Computed values

short-circuited SrRuO3/BaTiO3/SrRuO3 (001) capacitor with a tetragonal P4mm film and RuO2-terminated electrodes, 17 cation layers, BaO-terminated, -2% biaxial strain, cubic perovskite SrRuO3 strained to match the film, abrupt interfaces, single domain | r2SCAN+rVV10 (remark: not checked against measurements; sensitive to spin; carriers spilled into the film in r2SCAN+rVV10, so barriers and fields reflect a pinned band edge, not the interface) | out-of-plane electric field in the film (negative if it opposes the polarization) -4.0 MV/cm